First-principles data

InSnZr [Cmcm], neutral vacant zirconium site, relative to the pure elements, supercell of 36 atoms
functional: r²SCAN+SOC
remark: doubtful: it includes the strain energy of another functional's geometry
formation energy: 2.02 eV

Mo$_5$Ta$_3$ [Im$\bar{3}$m], neutral vacant molybdenum site (next to 8 Mo), supercell size: 32 atoms, chemical potential limit: Mo-rich
functional: SevenNet-0 (machine-learned potential)
formation energy: 3.10 eV

Al$_2$In$_2$N$_3$P [Pm], neutral indium antisite on the phosphorus site (next to 2 Al and 2 In), relative to the pure elements, supercell of 32 atoms
functional: OFR2
remark: doubtful: it includes the strain energy of another functional's geometry
formation energy: 2.43 eV

BeZnTe2 [Cm], neutral Te vacancy (site 1 of 4), 32-atom cell, from the pure elements
functional: MACE-MPA-0 (machine-learned potential)
formation energy: 3.15 eV

Ag$_5$Pt$_3$ [R$\bar{3}$m], neutral vacant silver site (site 3 of 3), supercell size: 32 atoms, chemical potential limit: Pt-rich
functional: r²SCAN
formation energy: 0.63 eV

PtRh$_3$Y$_4$ [P4/mmm], neutral vacant rhodium site (site 2 of 3), relative to the pure elements, supercell of 32 atoms
functional: r²SCAN
formation energy: 1.32 eV

Pb$_7$SSe$_4$Te$_2$ [I4mm], neutral vacant lead site (site 3 of 7), relative to the pure elements, supercell of 28 atoms
functional: r²SCAN+rVV10
formation energy: 1.87 eV

Ca6FeN5 [P63/mcm], neutral Cu interstitial, 24-atom cell, from the pure elements
functional: mBEEF
remark: doubtful: it includes the strain energy of another functional's geometry
formation energy: 1.62 eV

MoSe$_2$Te$_4$W$_2$ [P3m1], neutral tellurium antisite on the selenium site (site 1 of 2), relative to the pure elements, supercell of 36 atoms
functional: r²SCAN+rVV10
formation energy: 0.65 eV

AgAu$_5$ [Amm2], neutral vacant gold site (site 2 of 5), supercell size: 36 atoms, chemical potential limit: Ag-rich
functional: r²SCAN
formation energy: 0.53 eV

AsIrTe [P2$_1$3], neutral vacant arsenic site, relative to the pure elements, supercell of 48 atoms
functional: HSE
remark: doubtful: it includes the strain energy of another functional's geometry
formation energy: 4.41 eV

Fe$_6$Sn$_6$Ti [P6/mmm], neutral vacant iron site, relative to the pure elements, supercell of 39 atoms
functional: GGA-PBEsol
remark: not the ground state
formation energy: 0.46 eV

TaW4MoN6 [P3m1], neutral N vacancy (site 3 of 6), 48-atom cell, from the pure elements
functional: HSE
remark: doubtful: it includes the strain energy of another functional's geometry
formation energy: 0.74 eV

N$_2$SiTi$_3$ [P6$_3$/mmc], neutral oxygen interstitial, relative to the pure elements, supercell of 48 atoms
functional: GGA-PBEsol
formation energy: -2.31 eV

C$_8$Ta$_5$Zr$_3$ [C2/m], neutral vacant tantalum site (site 3 of 3), relative to the pure elements, supercell of 48 atoms
functional: r²SCAN
formation energy: 7.18 eV

Au$_3$Pt [Pmm2], neutral carbon interstitial, supercell size: 32 atoms, chemical potential limit: Pt-rich
functional: OFR2
remark: doubtful: it includes the strain energy of another functional's geometry
formation energy: 2.26 eV

C$_2$Mo$_2$NbTa [P3m1], neutral vacant carbon site (next to 3 Mo and 3 Nb), relative to the pure elements, supercell of 24 atoms
functional: PET-OMat-S (machine-learned potential)
formation energy: 1.80 eV

Hf$_4$S$_3$Se$_4$Te [Pm], neutral lithium interstitial, relative to the pure elements, supercell of 24 atoms
functional: LDA
remark: doubtful: it includes the strain energy of another functional's geometry
formation energy: -1.75 eV

Co$_2$Cu$_3$Zr$_3$ [P31m], neutral copper antisite on the zirconium site, relative to the pure elements, supercell of 24 atoms
functional: HSE
remark: doubtful: it includes the strain energy of another functional's geometry
formation energy: 1.71 eV

La$_4$Ni$_3$Sb$_8$ [P$\bar{4}$m2], neutral vacant lanthanum site (13-fold site), relative to the pure elements, supercell of 30 atoms
functional: GGA-PBEsol
formation energy: 4.28 eV

Nb$_4$Sn$_3$ [I4/mmm], neutral vacant niobium site (10-fold site), supercell size: 35 atoms, chemical potential limit: Nb-rich
functional: MACE-MPA-0 (machine-learned potential)
formation energy: 1.97 eV

AlAs$_2$Ga$_3$P$_2$ [Fmm2], neutral vacant gallium site (site 1 of 2), relative to the pure elements, supercell of 32 atoms
functional: HSE
remark: doubtful: it includes the strain energy of another functional's geometry
formation energy: 4.92 eV

Ge$_3$Ir$_4$La$_2$Rh [P$\bar{4}$m2], neutral vacant lanthanum site, relative to the pure elements, supercell of 30 atoms
functional: HSE
remark: doubtful: it includes the strain energy of another functional's geometry
formation energy: 5.26 eV

Mg4LaGa3 [P4/mmm], neutral Ga-on-Mg antisite, 32-atom cell, from the pure elements
functional: PET-OMAD-S (machine-learned potential)
formation energy: -0.13 eV